Computed values

Y2RuAuC (space group P4/mmm)
functional: r2SCAN meta-GGA
reflectivity for light of wavelength 450 nm: 51 %
reflectivity for light of wavelength 550 nm: 44 %
reflectivity for light of wavelength 633 nm: 49 %
reflectivity for light of wavelength 650 nm: 50 %

Ca2Rh4Ga3Ge (space group P-4m2)
functional: r2SCAN meta-GGA
number of electrons in occupied 4d states per Rh atom: 8.5
rhodium 4d band centre (filled states only, Fermi level at zero): -2.47 eV
number of electrons in occupied 4s states per Ga atom: 1.3
gallium 4s band centre (filled states only, Fermi level at zero): -6.85 eV
number of electrons in occupied 4p states per Ga atom: 2.2
gallium 4p band centre (filled states only, Fermi level at zero): -3.00 eV